* ordered Si0.5Sn0.5 (R3m), Bi-on-Sn substitution (next to 4 Sn), 1-in-16 replacement: LDA DOS within ~0.4 eV of E_F 0.177 states/eV per atom
* BaCu2O6Sr3 (C2), Li-on-Cu substitution (site 1 of 2), Li doping level: 25%: WC DOS within ~0.4 eV of E_F 0.129 states/eV per atom
* beta-Cl2Mg (P-3m1), ultrathin sheet, 4L: r2SCAN+rVV10 conduction band minimum below the vacuum level 1.93 eV
* ordered WS1.5Te0.5 (P3m1), neutral W vacancy defect (next to 6 S), periodic cell with 24 atoms: rev-vdW-DF2 (remark: doubtful: the moment doesn't fit the electron count, so bands are partly filled on this k-mesh) computed energy gap between occupied and unoccupied states 0.000 eV
* In3O6Sc (R3), Cd-on-Sc substitution, 1-in-4 replacement: PBEsol total spin magnetic moment of the cell 1 μ_B, largest on-site spin moment 0.104 μ_B
* MoS2Se4Te2W3 (Pm): PBE+D3(BJ) average distance from Te to its 3 nearest neighbors 2.710 Å, average distance from S to its 3 nearest neighbors 2.415 Å
* ordered InP0.5Sb0.5(11-20) slab (R-3m), 6.0 Å thin film: PBEsol (remark: doubtful: it includes the strain energy of another functional's geometry) surface energy σ 0.62 J m⁻²
* MgO2Sr(0 0 1) slab (Pnma), 5.7 Å thin film: PBE mean nearest-neighbor separation 2.026 Å, film thickness t from the outermost nuclear positions 4.445 Å, shortest interatomic distance d_min 1.893 Å
* Rb2PdC2 (P-3m1), (11-20) surface, 10.7 Å film: r2SCAN conduction band minimum below the vacuum level 0.94 eV
* CNb, (001) surface slab, about 11 Å thick, with molybdenum in place of the outermost niobium: WC DOS within ~0.2 eV of E_F 0.520 states/eV per atom
* GePtSiZr (Pmn2_1): r2SCAN (remark: doubtful: it includes the strain energy of another functional's geometry) formation enthalpy -0.64 eV atom⁻¹
* HfZr3O8 (Pmm2), V substituting for Zr (site 2 of 2), 1 in 6: r2SCAN cell parameter a 3.514 Å, unit-cell edge length b 7.264 Å, lattice constant c 5.225 Å, average of the 4 shortest interatomic distances from the doping site 1.855 Å, volumetric strain based on volume per atom -0.894 %
* ordered Sb2Se1.5Te1.5, ultrathin sheet: PBEsol+D3 (remark: doubtful) VBM depth below vacuum 5.23 eV
* BaS2 (C2/c), As-on-S substitution, As doping level: 25%: PBEsol (remark: doubtful) total spin magnetic moment of the cell 0.254 μ_B, largest on-site spin moment 0.152 μ_B
* As2Co2Th (P4/nmm): PBEsol formation enthalpy -0.86 eV atom⁻¹
* WSi3C4 (P3m1): PBE formation enthalpy -0.03 eV atom⁻¹